HSE06-D3(BJ)//r²SCAN+rVV10 predicts that the reaction O-[C4H12NSi]* + MoCp2H2 → O-MoH(C5H5)2* + [C4H12NSi]H (MoCp2H2 = bis(cyclopentadienyl)dihydridomolybdenum) at a full inhibitor layer of bis(dimethylamino)dimethylsilane (bound by SiMe2(NMe2)2 + H* → SiC4H12N* + C2H7N; 1.8 per nm²), less one molecule per cell, on non-crystalline Al2O3 with 7.2 surface OH groups per square nanometer (1.11 nm² cell) (remark: not checked against measurements; one patch of a glass that a learned potential made; the slab has a lower form) has a ΔE_rxn (separated reactants → adsorbed products) of 1.56 eV and a ΔE_r for non-interacting reactants going to non-interacting products of 1.89 eV.
optB88-vdW//rev-vdW-DF2 gives Mo(OH)Cl3(a) → MoOCl3(a) + H(a) on the Mo(110) facet (remark: this method puts whole depositions too far uphill) a ΔE of reaction with adsorbates at infinite separation of -0.78 eV.
r²SCAN+rVV10//rev-vdW-DF2 gives the reaction CH3CH(CH3)NH* → CH3CH(CH3)N* + H* on Al/Ni-terminated NiAl(110) (remark: not checked against measurements) a ΔE of reaction with adsorbates at infinite separation of -0.32 eV.
r²SCAN+rVV10//rev-vdW-DF2 gives splitting of molecularly adsorbed H2 into 2 H adatoms on Co/Si-terminated CoSi2(110) (remark: not checked against measurements) a ΔE of reaction with adsorbates at infinite separation of -0.29 eV.
r²SCAN+rVV10//rev-vdW-DF2 gives cyclo[C(C(C)(CH3))CHCHC(C)CHCH](ads) + O(ads) → cyclo[C(C(C)(CH3))CHCC(C)CHCH](ads) + OH(ads) on Ru(10-11) (remark: not checked against measurements) a ΔE of reaction with adsorbates at infinite separation of 0.57 eV.
RPBE//r²SCAN+rVV10 gives the reaction BH3(g) → BH2* + H* (dissociative adsorption) at the two atoms of one dimer (bare Si and bare Si) on clean Si(001)-2×1, with one P atom just under the site (2.36 nm² cell) (remark: not checked against measurements) a reaction energy relative to the separated reactants of -1.59 eV.
r²SCAN+rVV10 gives the reaction [C4H9O3P]H* + Hf(MeCp)2Me(OMe) → [C4H9O3P]Hf(MeCp)2(OMe)* + CH4 (Hf(MeCp)2Me(OMe) = methoxo(methyl)bis(methylcyclopentadienyl)hafnium) at a full inhibitor layer of butylphosphonic acid (bound by BuPO3H2 + OH* → PC4H10O3* + H2O; 3.4 per nm²), less one molecule per cell, on amorphous SiO2 with 4.1 OH per nm² (1.45 nm² cell) (remark: not checked against measurements; one patch of a glass that a learned potential made; the slab has a lower form) a ΔE_rxn (separated reactants → adsorbed products) of -2.24 eV and a ΔE_r for non-interacting reactants going to non-interacting products of -2.02 eV.
RPBE//rev-vdW-DF2 gives the reaction RhCp(CO)2* → Rh(CO)2* + (Cp)* on Rh(111) (remark: this method puts whole depositions too far uphill) a ΔE of reaction with adsorbates at infinite separation of -0.24 eV.
r²SCAN+rVV10//rev-vdW-DF2 gives the reaction SiCl* + H* → HCl* + Si* on Ni/Si-terminated NiSi(111) (remark: not checked against measurements) a ΔE of reaction with adsorbates at infinite separation of 1.72 eV.
optB88-vdW//rev-vdW-DF2 predicts that SiBr3N(CH3)2(a) → N(CH3)2(a) + SiBr3(a) at the Si-terminated MoSi2(112) surface, tetragonal polymorph (remark: not checked against measurements) has a ΔE of reaction with adsorbates at infinite separation of -1.01 eV.
rev-vdW-DF2 predicts that acac ligand fragmentation (acac* → CH3C(O)CHC(CH2)O* + H*) on Co(0001) (acac: acetylacetonate) (remark: not checked against measurements) has a ΔE of reaction with adsorbates at infinite separation of -0.12 eV.
HSE06-D3(BJ)//r²SCAN+rVV10 gives the reaction O-H* + Ru(tmm)(CO)3 → O-Ru(CO)3(tmm·H)* (Ru(tmm)(CO)3 = tricarbonyl(trimethylenemethane)ruthenium) at a full inhibitor layer of butanethiol (bound by BuSH + OH* → C4H9S* + H2O; 2.7 per nm²) on non-crystalline TiO2 with 4.1 surface OH groups per square nanometer (1.46 nm² cell) (remark: not checked against measurements; a surface atom is drawn up, over an unknown barrier; one patch of a glass that a learned potential made) a ΔE_rxn (separated reactants → adsorbed products) of -0.36 eV.
RPBE//rev-vdW-DF2 gives the surface step CH3C(CH3)N* + O* → CH3C(CH2)N* + OH* on the (111) face of nickel (remark: not checked against measurements) a ΔE of reaction with adsorbates at infinite separation of 0.57 eV.
r²SCAN+rVV10//rev-vdW-DF2 gives the reaction Si2H6* + F* → SiH3SiH2* + HF* on Ru/Si-terminated CsCl-type RuSi(110) (remark: not checked against measurements; an adsorbate has partly split; a bond is so stretched that an adsorbate may be little more than its pieces) a ΔE of reaction with adsorbates at infinite separation of 1.10 eV.
optB88-vdW//r²SCAN+rVV10 predicts that the reaction BuSH → SBu* + H* (by S-H scission; BuSH = butanethiol) on amorphous HfO2 with 6.7 OH per nm² (1.19 nm² cell) (remark: not checked against measurements; one patch of a glass that a learned potential made; the product is barely a minimum) has a ΔE_rxn (separated reactants → adsorbed products) of -0.84 eV.
rev-vdW-DF2 predicts that SiCl(CH3)2(a) → Si(CH3)2(a) + Cl(a) on the Ir(111) facet (remark: not checked against measurements) has a ΔE of reaction with adsorbates at infinite separation of -0.14 eV.
r²SCAN+rVV10 predicts that the reaction O-H* + Mo(NMe2)4 → O-Mo(NMe2)3* + HNMe2 (Mo(NMe2)4 = tetrakis(dimethylamido)molybdenum) on OH- and NH-terminated β-Si3N4(0001) (6.0 OH/nm², 6.0 NH/nm²) (1.50 nm² cell) (remark: not checked against measurements; the slab has a lower form) has a ΔE_r for non-interacting reactants going to non-interacting products of -0.97 eV.
HSE06-D3(BJ)//r²SCAN+rVV10 predicts that the reaction In (second layer) + Si (top layer) → In (top layer) + Si (second layer) (direct exchange between the top two layers; the two bonded atoms swap places directly, with no adatom or vacancy to help) on clean Si(001)-(2×1) surface, ε_xx = ε_yy = +1.5% (2.44 nm² cell) (remark: not checked against measurements) has a reaction energy of -0.65 eV.
optB88-vdW//r²SCAN+rVV10 gives the reaction RuO4 → RuO3* + O* at a full inhibitor layer of benzotriazole (bound by benzotriazole → C6H4N3* + ½ H2; 5.0 per nm²), less one molecule per cell, on clean TiN(100) (1.78 nm² cell) (remark: not checked against measurements) a ΔE_rxn (separated reactants → adsorbed products) of -4.11 eV.
r²SCAN+rVV10 gives the reaction Ru(tmm)(CO)3 → Ru(tmm)(CO)2* + CO (Ru(tmm)(CO)3 = tricarbonyl(trimethylenemethane)ruthenium) at a full inhibitor layer of bis(dimethylamino)dimethylsilane (bound by SiMe2(NMe2)2 + H* → SiC4H12N* + C2H7N; 1.9 per nm²), less one molecule per cell, on disordered RuO2 layer on Ru(0001), with 3.8 OH per nm² (a model of ruthenium's native oxide) (1.57 nm² cell) (remark: not checked against measurements; one patch of a glass that a learned potential made) a ΔE_rxn (separated reactants → adsorbed products) of -0.06 eV and a ΔE_r for non-interacting reactants going to non-interacting products of 0.26 eV.
rev-vdW-DF2 gives the reaction CHNH* → CNH* + H* on Si-terminated HfSi(210) (axes b < c < a) (remark: not checked against measurements) a ΔE of reaction with adsorbates at infinite separation of 0.38 eV.
optB88-vdW//r²SCAN+rVV10 predicts that the reaction O-H* + HfCl4 → O-HfCl3* + HCl at a full inhibitor layer of butanal (bound by butanal + H* → C4H9O*; 3.0 per nm²) on hydroxylated m-ZrO2(-111) with 4.5 bridging OH/nm² (1.33 nm² cell) (remark: not checked against measurements; other bonds change too) has a ΔE_r for non-interacting reactants going to non-interacting products of -1.98 eV.
RPBE//rev-vdW-DF2 predicts that NC(O)O(a) → NCO(a) + O(a) on the Cu(111) facet (remark: not checked against measurements) has a ΔE of reaction with adsorbates at infinite separation of -0.81 eV.
rev-vdW-DF2 predicts that the ring-opening step cyclo[CCHCH(O)CHCH]* -> CHCH(O)CHCHC* on the W(110) surface (remark: not checked against measurements) has a ΔE of reaction with adsorbates at infinite separation of -0.57 eV.